We ran r2SCAN+D3(BJ) on C18H10Te4 [P-1] and found that its ρ_calc is 2.945 g/cc, its average distance from each atom to its closest neighbor is 1.286 angstrom, its lattice parameter along the a axis is 7.000 angstrom, its b-axis length is 7.434 angstrom, its c-axis length is 8.798 angstrom and its average distance from the Te site to its first coordination shell is 2.065 angstrom.